{"compound": "InSc3N4", "space_group": "Pmm2", "method": "r2SCAN+D3(BJ)-ATM", "remark": "without LO-TO splitting", "highest Γ-point phonon frequency [cm-1]": 616}
{"compound": "ordered AlP₀.₅As₀.₅", "space_group": "#160", "system": "+1.2% biaxial strain in the (0001) plane", "method": "PET-MAD-S 1.6 (machine-learned potential)", "remark": "without LO-TO splitting", "highest Γ-point phonon frequency [cm-1]": 409}